- CdAs<sub>2</sub> (I4<sub>1</sub>22, no. 98), Mo incorporated on the Cd sublattice, 1 in every 16 substituted: r2SCAN total magnetic moment per cell 3.99 μ_B, largest single-site spin moment (m<sub>max</sub>) 2.836 μ_B
- cubic CaSiO<sub>3</sub> perovskite (Pm-3m, no. 221), Pd incorporated on the Ca sublattice, doped with 12.5% palladium: MS-B86bl total magnetic moment per cell 2 μ_B, largest single-site spin moment (m<sub>max</sub>) 1.329 μ_B
- Sn<sub>2</sub>As<sub>2</sub>Te<sub>5</sub> (P-3m1, no. 164), Cl incorporated on the Te sublattice (next to 3 As and 3 Sn), 1 in every 20 substituted: r2SCAN (remark: doubtful: the moment doesn't fit the electron count, so bands are partly filled on this k-mesh) total magnetic moment per cell 0.665 μ_B, largest single-site spin moment (m<sub>max</sub>) 0.054 μ_B
- Rb<sub>2</sub>KTlI<sub>4</sub> (P2/m, no. 10), neutral I-site vacancy (next to 1 K, 3 Rb and 2 Tl), calculated in a cell of 32 atoms: PBEsol total magnetic moment per cell 1 μ_B, largest single-site spin moment (m<sub>max</sub>) 0.136 μ_B
- SrTa<sub>4</sub>O<sub>11</sub> (P6<sub>3</sub>22, no. 182), Y incorporated on the Ta sublattice (site 1 of 2), 1 in every 8 substituted: r2SCAN+D3(BJ) total magnetic moment per cell 2 μ_B, largest single-site spin moment (m<sub>max</sub>) 0.667 μ_B
- Cd<sub>2</sub>Zn<sub>5</sub>S<sub>7</sub> (R3m, no. 160), neutral Cd-site vacancy (site 1 of 2), calculated in a cell of 42 atoms: PBEsol (remark: doubtful: the moment doesn't fit the electron count, so bands are partly filled on this k-mesh) total magnetic moment per cell 0.682 μ_B, largest single-site spin moment (m<sub>max</sub>) 0.086 μ_B
- RbNbAsO<sub>5</sub>Cl (P4/nmm, no. 129), Mo incorporated on the Nb sublattice, 1 in every 4 substituted: PBEsol total magnetic moment per cell 1 μ_B, largest single-site spin moment (m<sub>max</sub>) 0.458 μ_B
- alpha-NiMoO<sub>4</sub>, Nb incorporated on the Mo sublattice (site 1 of 2), 1 in every 4 substituted: vdW-DF2 total magnetic moment per cell 7 μ_B, largest single-site spin moment (m<sub>max</sub>) 1.516 μ_B